DFT results

Formula	Space group	System	Functional	Remark	Result
hexagonal tantalum silicide TaSi2	No. 180	solute Sb atoms, rich limits set by the pure elements or spontaneous vacancies, ignoring other compounds	optB86b-vdW on r²SCAN geometries	the same calculation in r2SCAN missed its lab check	equilibrium activation energy Q for diffusion via Si vacancies in the Ta-rich limit, measured from its lowest-energy site 1.76 eV; Si-rich equilibrium activation enthalpy of diffusion via V_Si, with its most stable site as the zero of energy 2.44 eV
the reaction Ru(EtCp)(dmpd)(g) + 9 CH3OH(g) → Ru(s) + 9 CO(g) + 14 CH4(g)	-	dmpd: 2,4-dimethylpentadienyl	RPBE//rev-vdW-DF2	this method missed its lab check, putting depositions too far uphill	reaction energy from total electronic energies -3.26 eV; reaction Gibbs energy at 200 °C with all gaseous species at partial pressures of 1 bar -13.35 eV; reaction Gibbs energy at 300 °C with all gaseous species at partial pressures of 1 bar -15.16 eV; reaction Gibbs energy at 400 °C with all gaseous species at partial pressures of 1 bar -16.94 eV